Simulation summary

rev-vdW-DF2 run on bare NiAl(110) surface, ordered monolayer of the carboxylic acid C19H38O2 (R-COOH → RCOO* + ½ H2, R = octadecyl), 4.33 molecules per nm², 1 per cell (remark: this kind of calculation missed its lab check; such changes were mostly too negative) finished: change in work function on coating = -1.78 eV
HSE06 on r²SCAN geometries run on In-Ga-Zn oxide (amorphous, 1:4:1 metal atomic ratio), Ga atom (bonded to 4 O; 2.84 Å from the defect) at interstitial H (charge -1; as H on metal; nearest metals Ga at 1.6 Å, Zn at 1.8 Å, Ga at 2.8 Å, Ga at 2.9 Å and Ga at 3.0 Å) (remark: such values missed their lab check; a learned potential made the glass; usually not the lowest form at this charge) finished: quadrupole coupling C_Q of ⁷¹Ga = -23.8 MHz
r²SCAN with HSE06 band edges run on luzonite Ga0.75Al0.25As, Si dopant on an As site (SiAs), an ordered alloy, with the pure elements as reservoirs (remark: not checked against measurements) finished: formation energy with Fermi level in mid gap = 1.34 eV, most stable charge with Fermi level in mid gap = -1 e
optB88-vdW//rev-vdW-DF2 run on RuF5 adsorbed on aluminum-terminated RuAl(100) after deposition of 14.9 at./nm² of aluminum, 1.07 nm² cell (remark: the same calculation in rev-vdW-DF2 missed its lab check on clean surfaces; the surface itself rearranges; it may split as it lands; the layer is metastable) finished: adsorption energy (negative if bound) = -7.68 eV, change in adsorption energy from the clean surface (positive if weaker) = 1.52 eV
DD-PBE0 on HSE06 geometries run on ordered Hf0.5Zr0.5O2 (Pc), La–W defect pair (LaZr–WHf), polar orthorhombic phase, Hf and Zr in alternate (001) planes, charge -3, spin 1, about C1 symmetry, nucleus: O with 1 Hf at 2.02 Å, 1 W at 2.10 Å and 1 La at 2.40 Å, 2.1 Å from the atom with the most spin finished: isotropic ¹⁷O hyperfine coupling a = -0.67 MHz, axial ¹⁷O hyperfine coupling b (A∥ = a + 2b) = 2.37 MHz, net spin on the atom (in its Voronoi cell) = 0.086 electrons
optB88-vdW//rev-vdW-DF2 run on reaction Ru(C2H5)Cp(CO)2* → RuCp(CO)2* + C2H5* on Ru(10-11) (remark: the same calculation in rev-vdW-DF2 missed its lab check) finished: activation barrier from the adsorbed reactant = 0.86 eV
HSE06 ΔSCF on r²SCAN+rVV10 geometries run on Si(111)-2×2 with adatoms plus rest atoms, clean, surface Si atom (bonded to 3 Si, and to Hf of the adsorbate; 1.0 Å below the adsorbate-free surface's top heavy atom) beside intact adsorbed HfCl4, coverage 0.65 per nm² (remark: its lab check passed, but had no case like this; the real surface's full reconstruction is left out; partly dissociated, with a bond stretched by over 18%; at best metastable, as a reacted form is lower) finished: core-level Si 2p3/2 binding energy (from the vacuum level of the adsorbate-free surface, calibrated to one measured line) = 103.85 eV, core-level Si 2p3/2 binding-energy shift (relative to the substrate's own line) = -0.25 eV
r²SCAN+rVV10 on rescaled r²SCAN geometries run on TaC (tantalum carbide) (Fm-3m), He bound to the C vacancy, He next to 3 Ta and 3 C, including the vacancy's formation, He taken from He gas, removed C referred to the pure element (remark: not checked against measurements) finished: solution energy (without zero-point energy) = 4.49 eV, solution energy (with zero-point energy from r2SCAN) = 4.57 eV
PBEsol (partly with r²SCAN force constants) + T-matrix and Boltzmann transport run on cubic gallium phosphide, Cr dopant on a Ga site (CrGa), charge -1, 4 unpaired electrons, no free-carrier scattering, 1e20 defects/cm³ (remark: the same calculation in r2SCAN missed its lab check on dopants that give free carriers; the defect's scattering is probably a little low; leaves out scattering by the defect's spin or reorientation; rough, as its electronic state depends on the k-points; sensitive to a small gap between the defect's levels) finished: lattice thermal conductivity at 300 K (with only the defect's force-constant change) = 21.1 W/(m K)
G₀W₀@r²SCAN + r²SCAN relaxation energies run on ordered ZnSe0.25S0.75 (P-43m), Ge dopant on a Se site (GeSe), an ordered alloy (remark: the host's gap may be too narrow; not converged with the cell's size; not checked against measurements) finished: transition level above valence band (-1/-2) = 2.73 eV
PW6B95-D3(BJ)//ωB97X-D3(BJ) run on vapor-phase conversion of IrCl3 to Ir((CH3)3CNH)Cl2 by protonolysis with (CH3)3CNH2 (byproduct HCl) (remark: the same calculation in ωB97M-V missed its lab check on transition metals' reaction enthalpies; strong spin-orbit coupling is left out) finished: reaction enthalpy at 298 K = -48.4 kJ/mol
r²SCAN on HSE06 geometries run on monoclinic HfO2 (P21/c), N on O's site next to Nb on Hf's site, charge +1, spin 1/2, on the O site with 3 Hf at a mean 2.08 Å, about C1 symmetry, nucleus: Nb with 6 O at 1.92 to 2.20 Å and 1 N at 2.01 Å, part of the defect, 2.01 Å from the atom with the most spin (remark: transition-metal guests' couplings missed their lab check; this charge is never the stable one; in a test radical the isotropic part was over 25% off the all-electron value) finished: isotropic ⁹³Nb hyperfine coupling a = -51.6 MHz, axial ⁹³Nb hyperfine coupling b (A∥ = a + 2b) = -2.73 MHz
ωB97X-D3(BJ) run on gas-phase abstraction Ru(C2H5)Cp(CO)2 + Br → Ru(CH3CH)Cp(CO)2 + HBr finished: C-H distance (reacting bond in the first reactant) = 1.10 Å, C-H Mayer bond order (reacting bond in the first reactant) = 0.95, Hirshfeld charge on the Ru in the first reactant = 0.33 e, Hirshfeld charge on the C at the reaction site in the first reactant = -0.20 e
binary-encounter-Bethe (BEB) theory on G0W0 levels//ωB97X-D3(BJ) run on gaseous Ru(CO)(PH3), name: carbonyl(phosphine)ruthenium (remark: not checked against measurements; a ground state's spin is unsure) finished: total electron-impact ionization cross section at 50 eV = 16.0 Å², total electron-impact ionization cross section at 70 eV = 16.5 Å², total electron-impact ionization cross section at 100 eV = 15.9 Å², total electron-impact ionization cross section at 200 eV = 12.5 Å², total electron-impact ionization cross section at 500 eV = 7.35 Å², total electron-impact ionization cross section at 1000 eV = 4.45 Å²
r²SCAN+rVV10 run on atomic N adsorbed on GaN(10-10), with one NH2 on each top Ga and one H on each top N, coverage 1.01 per nm² (remark: at best metastable, as a reacted form is lower in r2SCAN+rVV10) finished: net Bader charge on the adsorbate = -0.55 e, vacuum level shift on adsorption = 0.25 eV, magnitude of the adsorbate's Hirshfeld spin moment = 0.77 μB
harmonic transition-state theory on optB88-vdW//rev-vdW-DF2 run on bond scission in adsorbed SiI2CH3 yielding SiICH3* + I* on the Si/Ti-terminated (131) plane of the C54 polymorph of TiSi2 (Miller indices for a < b < c) (remark: the same calculation in rev-vdW-DF2 missed its lab check on barriers) finished: log10 of the forward rate constant in s⁻¹ (200 °C) = 12.6, log10 of the forward rate constant in s⁻¹ (300 °C) = 12.6, log10 of the forward rate constant in s⁻¹ (400 °C) = 12.6, log10 of the backward rate constant in s⁻¹ (300 °C, per site at unit coverages) = 9.9
DD-r²SCAN run on bixbyite yttrium oxide, Y vacancy (VY), on the Y site with 6 O neighbours at a mean 2.28 Å, net spin 1 μB at charge -2 and 0 μB at charge -3 (remark: one charge is never the lowest (negative U); such values missed their lab check) finished: relaxation energy (charge -2, from the geometry of charge -3) = 1.32 eV, Huang Rhys factor (charge -2, from the geometry of charge -3) = 34, effective phonon energy (charge -2, along the -2/-3 configuration coordinate) = 34 meV, relaxation energy (charge -3, from the geometry of charge -2) = 1.43 eV, Huang Rhys factor (charge -3, from the geometry of charge -2) = 34, effective phonon energy (charge -3, along the -2/-3 configuration coordinate) = 37 meV
HSE06 run on wurtzite aluminum nitride, vanadium dopant on an Al site, charge -1, spin 3/2, about C1 symmetry, nucleus: Al with 4 N at 1.83 to 1.91 Å, 3.11 Å from the atom with the most spin (remark: the isotropic part lacks core polarization) finished: principal ²⁷Al hyperfine value (smallest in size) = 5.06 MHz, principal ²⁷Al hyperfine value (middle in size) = 6.38 MHz, principal ²⁷Al hyperfine value (largest in size) = 6.83 MHz
HSE06 on r²SCAN geometries run on extra Ba atom in porous organosilicate dielectric (SiCOH) with 2 CH3 : 3 Si, charge +1, Fermi level at mid-gap, mean over cells' lowest sites (remark: not checked against measurements; the glass is a bond-switching model) finished: solution energy (against a free Ba atom) = -2.58 eV
rev-vdW-DF2 run on dissociation of SiI3OCH3* into SiI2OCH3* and I* on the Si-terminated HfSi(210) surface (lattice parameters b < c < a) (remark: it probably has a faster way to split) finished: Si-I distance in the transition state (breaking bond) = 3.70 Å, magnitude of the transition state's imaginary frequency (rigid slab) = 57 cm-1, net Bader charge on the adsorbate in the transition state = -0.95 e, zero-point correction to the forward barrier = -0.01 eV
r²SCAN on r²SCAN+rVV10 geometries run on free-standing ZrO2 slab (parent phase: polar orthorhombic Pca21, orientation: (100), cation layers: 6), polar axis c, 1×2 cell, bare, doped with 2 Sc for Zr and 1 O vacancy per 51 Å² cell, dopants in the second cation layer (remark: not checked against measurements; includes a move of the O vacancy to the surface) finished: solution energy (taking up bixbyite Sc2O3 and giving off monoclinic ZrO2) = 0.455 eV per Sc, change on doping in the vacuum-level step (face near the dopants minus far face) = 0.09 eV
rev-vdW-DF2//r²SCAN+rVV10 run on hydroxylated wurtzite ZnO(10-10), with 3.0 terminal OH, 3.0 bridging OH and 3.0 H2O per nm², reaction O-H* + Zr(NMe2)4 → O-Zr(NMe2)3* + HNMe2 (first ligand exchange), 1.34 nm² cell (remark: r2SCAN+rVV10 missed its lab check on barriers; a barrierless path may exist; a higher saddle may lie on the way; a lower path may exist; the saddle covers only a later part of the step; the saddle covers only part of the step) finished: reverse barrier (from the adsorbed products) = 0.21 eV
optB86b-vdW on r²SCAN geometries run on IrSi (iridium monosilicide) (Pnma), Ni solute, rich limits set by the pure elements or spontaneous vacancies, ignoring other compounds (remark: the same calculation in r2SCAN missed its lab check; this route is in doubt) finished: equilibrium activation energy of diffusion by Ir vacancies, from its most stable site (Ir-rich) = 4.36 eV, equilibrium activation energy of diffusion by Si vacancies, from its most stable site (Ir-rich) = 3.82 eV, equilibrium activation energy of diffusion by Ir vacancies, from its most stable site (Si-rich) = 3.06 eV, equilibrium activation energy of diffusion by Si vacancies, from its most stable site (Si-rich) = 7.71 eV
ωB97M-V/SMD//B3LYP-D4 with no outer waters run on aqueous conversion of [Bi(C3H4N2)2(H2O)6]³⁺ (dodecahedral, singlet, ligand bound by 2 ring N, protonated at ring N ×2) to [Bi(C3H4N2)2(H2O)5]³⁺ (pentagonal bipyramidal, singlet, ligand bound by 2 ring N, protonated at ring N ×2), balanced by liquid water; ligand, in any protonation state: imidazole (remark: not checked against measurements) finished: standard Gibbs energy change at 25 °C = -4.1 kJ/mol